Computed values

Y2Rh4GaB3C2 (space group #38) / r²SCAN / volume per atom 13.4 Å^3/atom
Ti5Pd (space group Cmmm) / HSE06 / density of electronic states g(E) within roughly 0.2 eV on either side of the Fermi level 0.885 states/eV per atom
NiCu3Ag2 (space group #164), uniaxial [0001] strain of -1% / r²SCAN / lowest Γ-point phonon frequency excluding acoustic modes (imaginary reported as negative) 50.19 cm⁻¹
Al2B3N5 (space group Imm2), at 9 GPa / HSE06+BSE / refractive index at λ = 589 nm from the Bethe–Salpeter equation 2.181